Ta-In compound Ta7In (Fm-3m, #225) by DFT (PBEsol) → formation energy per atom 0.2 eV per atom
alpha-WO3 (P4/ncc, #130), [110] axis strained uniaxially by -1.5% by AM05 → energy relative to the unstrained structure 2.104 meV atom⁻¹, uniaxial tensile stress (negative in compression) -3.537 GPa
Hg3ZnS2Se2 (Cmm2) by HSE06 hybrid DFT → volume 26 Å³/atom
Fe-Pt-Ni compound FePtNi4 (P2/m, #10) by DFT (PBEsol) → electronic density of states near the Fermi level (within about 0.4 eV) 1.077 states/eV per atom, electron spin polarization in an energy window around EF -56.27 %, highest zone-center phonon frequency of the computed cell 282.1 cm⁻¹, max. atomic spin moment ms 2.952 Bohr magnetons
gallium aluminum arsenide Ga3Al4As7 (I-4m2, #119) by HSE06 hybrid DFT → formation energy per atom -0.6 eV per atom
In4Al4NAs7 (R3m, #160) by MACE-MPA-0+D3(BJ) (machine-learned potential) (remark: without LO-TO splitting) → ω_max(Γ) 677 cm⁻¹
CaGaH5 (P21) by r2SCAN meta-GGA → frequency of the lowest Γ-point optical mode (negative values denote imaginary frequencies) 66.26 cm⁻¹
MnAs2 (Pnnm) by r2SCAN meta-GGA → electronic density of states near the Fermi level (within about 0.2 eV) 0.294 states/eV per atom, electron spin polarization in an energy window around EF -84.88 %, max. atomic spin moment ms 1.198 Bohr magnetons